compound	space group	case	theory	remark	result
substrate-free ZrO₂ film 6 cation layers thick, cut parallel to the (001) plane of the monoclinic P21/c crystal	-	Al,F co-doped 2×1 cell, 1 Al on Zr and 1 F on O per 54 Å² cell, bare, dopants in the second cation layer	r2SCAN+rVV10	not checked against measurements; the k-mesh can miss a band edge	dopant-side surface ionization potential 8.07 eV; ionization energy at the surface far from the dopants 8.11 eV; dopant-side electron affinity 3.75 eV; EA (far face) 3.79 eV; theoretical VBM–CBM gap (counting any surface states) 4.32 eV
MgO (magnesia)	-	Cr substituting for Mg (Cr_Mg), M_tot = 3 μ_B at q = +1, M_tot = 4 μ_B at q = 0	DD-r2SCAN	such values missed their lab check	reorganization energy in charge state +1, from the optimized geometry of charge state 0 1.74 eV; Huang-Rhys parameter for charge state +1, from the relaxed geometry of charge state 0 24; effective vibrational quantum ħΩ at charge +1 along the generalized coordinate Q between charge states +1 and 0 68 meV; reorganization energy in charge state 0, from the optimized geometry of charge state +1 1.84 eV; Huang-Rhys parameter for charge state 0, from the relaxed geometry of charge state +1 26; effective vibrational quantum ħΩ at charge 0 along the generalized coordinate Q between charge states +1 and 0 67 meV
zircon-type hafnium orthosilicate	-	Ni substituting for Hf (Ni_Hf), M_tot = 3 μ_B at q = -1, M_tot = 2 μ_B at q = -2	r2SCAN + one-dimensional multiphonon theory with HSE06 coupling	a real capture probably passes through an excited state; from an extrapolated curve; other routes probably dominate; such values missed their lab check badly, and real capture can be far faster	hole capture cross section by direct multiphonon emission at room temperature for the defect in charge state -2 8.2e-19 cm²
bare θ-TaN(0001), ending in Ta	-	N atom (in C2H6N; bonded to 2 C, and to 3 Ta of the surface) of reacted SiMe2(NMe2)2 (split into C4H12NSi (on Ta) and C2H6N (on Ta)), adsorbate coverage of 1.12 per nm²	PBEsol ΔSCF on r2SCAN+rVV10 geometries	not checked against measurements; the surface is metastable, as it has a lower form; other products may be lower	vacuum-referenced N 1s binding-energy shift (work function of the adsorbate-free surface added) vs. gas-phase SiMe2(NMe2)2 (N bonded to 2 C and Si) 0.97 eV
yttrium aluminum nitride (YAl3N4)	Cm, no. 8	Bi substituting for Al, an ordered alloy, on the 2a site with 4 N neighbours at a mean 1.96 Å	r2SCAN with HSE06 band edges	-	ZPL energy for electron capture by the +1 charge state 2.22 eV; lattice relaxation energy for electron capture by the +1 charge state 0.63 eV; average phonon energy for electron capture in charge state +1 63 meV; lower limit of the Huang-Rhys parameter for electron capture at q = +1 10.0; configuration-coordinate crossing-point barrier for electron capture by the +1 charge state 1.01 eV; free-to-bound emission linewidth at room temperature (electron capture in charge state +1) 0.51 eV
N-adsorbed Ir(100) (θ = 3.4 N/nm², initially adsorbate-free surface)	-	reaction N(g) → N(surface), surface area of 1.18 nm² per cell	RPBE//r2SCAN+rVV10	r2SCAN+rVV10 missed its lab check; a rebuilt layer, which a real surface needn't reach	coverage-averaged reaction energy, 0 → this coverage -4.97 eV
Ru_W substitutional defect at the (114) symmetric [1-10]-tilt grain boundary in C11b WSi₂	-	0.82 nm² per solute atom	DFT (r2SCAN)	not checked against measurements	solute-induced change in the work of separation per solute atom in the Rice-Wang model, lowest-energy site on either fracture surface (negative = embrittling) -0.19 eV; change in work of separation per unit area (solute at its most stable site on either fracture surface) -0.04 J/m2; free-surface segregation energy ΔE_seg^FS in WSi₂, relative to the solute on a substitutional bulk site, for the most stable site on either fracture surface (negative = segregation favored) -1.55 eV
otherwise hydrogen-terminated Ge(110) surface	-	band of the antisymmetric C-H stretch of CH3 bonded to Si (2 modes per cell) at the reacting site after the step SiH3CH3(g) → SiH2CH3* + H* (at two bonded surface atoms (bare Ge and bare Ge)), in-plane cell area of 1.4 nm²	DFT-PBEsol	not checked against measurements; the product may have lower forms	IR intensity per cell from the dynamic dipole normal to the surface 0.7 km/mol
amorphous Si3N4 with 4.3 NH2 and 4.3 NH per nm²	-	band of the rock of CH3 bonded to Si (mixed with the antisymmetric Si-N stretch of N bonded to three Si; skeletal bend at Si bonded to three C and N; the 2nd highest in wavenumber of 4 such; one mode per cell) at the reacting site after the step N-H* + SiMe3(NMe2) → N-SiMe3* + HNMe2, 1.2 nm² cell	r2SCAN+rVV10	one small patch, and a learned potential made the glass; the product may have lower forms	contribution of the assigned motion to the band 34 %
Ti2CN	I41/amd	Fe on N's site, an ordered alloy	DFT (r2SCAN)	-	Bader charge on Fe -0.63 e; magnetic moment on the Fe atom 0 μB; V_rel 10.7 Å3; shortest Fe-Ti interatomic distance 2.05 Å; shortest Fe-C interatomic distance 2.15 Å; shortest Fe-N interatomic distance 2.32 Å
bare Ni(111) substrate	-	ordered monolayer of the phosphonic acid C6H7O3P (R-PO(OH)2 → RPO3* + H2, R = phenyl), coverage 3.85 molecules nm⁻², 2 per surface cell	r2SCAN+rVV10 on rev-vdW-DF2 geometries	not checked against measurements	energy change per molecule on reaction of the gas with the uncoated surface (negative if energy is released) -1.75 eV; work function of the surface without the monolayer 5.01 eV
Si₂N₂O with an amorphous structure	-	reaction Si-N + CH3OH → Si-OCH3 + H-N of one molecule with one Si-N bond, at one 1.72 Å bond picked for a low transition state, with the attacked Si bonded to 1 O and 3 N, and the leaving N to 3 Si at angles of 87° and 122° to the bond, at the transition state	r2SCAN+rVV10	a learned potential made the glass; the attacked bond doesn't fully break	partial-Hessian imaginary frequency (remaining host atoms fixed) 1025 1/cm; leaving-group distance d(Si–N_lg) at the attacked Si 1.83 Å; distance of the molecule's oxygen atom from the attacked silicon atom 1.89 Å; r(O_mol···H_transferred) 1.24 Å; interatomic distance between the departing N and the migrating H 1.25 Å
Al₀.₆₇Sc₀.₃₃N:P (wurtzite, 4.17% of anion sites substituted)	-	0 GPa, one Al₃₂Sc₁₆P₂N₄₆ quasirandom supercell, spatially uniform +P to −P switching through P6_3/mmc	DFT-PBEsol	not checked against measurements	activation barrier for ferroelectric switching 116.9 meV per formula unit; reaction energy of polarization switching, E_final − E_initial, without dopant rearrangement 2.9 meV per formula unit; Ps along c (ΔP/2) 108.0 μC/cm²
NiAl (nickel monoaluminide)	No. 221	F randomly substituted for Ni, concentration 24% on the nickel sublattice, 11.8 per 100 sites overall	DFT-PBEsol	the lattice partly rebuilt itself on relaxing	typical nearest-neighbour F–F separation 2.34 Å; typical nearest-neighbor distance from F to Ni 2.69 Å; typical nearest-neighbor distance from F to Al 1.87 Å; typical nearest-neighbour Ni–Ni separation 2.74 Å; typical nearest-neighbor distance from Ni to Al 2.41 Å; typical nearest-neighbour Al–Al separation 2.77 Å
Ti₅Si₃ (pentatitanium trisilicide)	No. 193	O–vacancy complex (Oᵢ–Vac_Ti), V_Ti(6g)	DFT-PBEsol	not checked against measurements; a lower pair with a displaced host atom isn't counted	formation energy relative to the most stable O site in the extreme Ti-rich limit, where a native defect has zero formation energy 4.03 eV; formation energy relative to the most stable O site in the extreme Si-rich limit, where a native defect has zero formation energy 2.61 eV; formation energy relative to the most stable O site, at the midpoint of the chemical potential range 3.32 eV
O vacancy close to the GaN(0001)/HfO₂ interface	-	interface 1 between GaN (Ga face, (0001)) and amorphous HfO₂, 0.8 Å into the HfO₂	TASK	one site in one model; one charge is only metastable; the glass itself may hold the carrier; the same calculation in HSE06 missed its lab check	-1/-2 trap level above the GaN valence band edge 4.04 eV